{"compound": "Ag2Te2Se(001) surface", "space_group": "C2/m", "system": "film thickness 17.1 Å", "method": "LDA", "E_vac − EF [eV]": 5.5}
{"compound": "Ti2AlC(11-20) surface", "space_group": "R3m", "system": "film thickness 9.1 Å", "method": "PBEsol", "E_vac − EF [eV]": 3.1}
{"compound": "RhCoCuAl3(010) surface", "space_group": "Amm2", "system": "film thickness 8.3 Å", "method": "PBEsol", "E_vac − EF [eV]": 4.8}
{"compound": "V7Pt(100) surface", "space_group": "I4/mmm", "system": "film thickness 4.2 Å", "method": "TASK", "E_vac − EF [eV]": 4.3}
{"compound": "HfCu2In", "space_group": "Fm-3m", "system": "(110) surface, 8.9 Å film", "method": "WC", "E_vac − EF [eV]": 4.4}
{"compound": "EuCrO4(100) surface", "space_group": "I4_1/amd", "system": "film thickness 7.3 Å", "method": "PBEsol", "E_vac − EF [eV]": 4.7}
{"compound": "TaWS3Se", "system": "N substituting for S (site 1 of 3) in a sheet, 1 in 18", "method": "HSE06", "remark": "doubtful", "E_vac − EF [eV]": 5.8}
{"compound": "FeB-type hafnium monosilicide(001) surface", "system": "film thickness 10.4 Å", "method": "r²SCAN+rVV10", "E_vac − EF [eV]": 4.1}